Simulation summary

formula & space group & case & measured & method & result \\
\hline
SnGeSi₁₄ & P4̄2m & - & - & DFT (PBE) & G_Hill 56.97 GPa; VRH Young's modulus 138.7 GPa; elastic tensor component C11 140.1 GPa; elastic tensor component C12 52.71 GPa; elastic tensor component C13 52.76 GPa \\
wurtzite ZnO & P63mc & - & band gap = 3.3 eV (hexagonal) & PBE0 & computed band gap 3.15 eV \\
SnReS4 & - & sheet & - & DFT (PBE) & average nearest-neighbour interatomic distance 2.433 Å; distance between the outermost atomic planes 3.145 Å; a-axis lattice constant 3.326 Å; cell parameter along the b axis 6.297 Å; average Sn-site bond length (6 nearest neighbors) 2.662 Å \\
LiEuAs & Pnma & - & - & PBE+U & mean atomic volume 22.9 Å³/atom \\